Computed values

Compound; Space group; System; Theory; Remark; Result
GaInO4Zn; P2/m; pair made of Hf at the In position and H in an interstitial position, ordered alloy; HSE06; -; association energy (Hf_In• + H_i• → (Hf_In-H_i)••, positive means attraction) -0.04 eV
rutile SnO2; P42/mnm; vacancy of Sn next to interstitial H; HSE06; "v_Sn–H_i can rearrange into a lower defect; v_Sn can rearrange into a lower defect"; association energy (Vac_Sn′′′ + H_i• → (Vac_Sn-H_i)′′, positive means attraction) 3.05 eV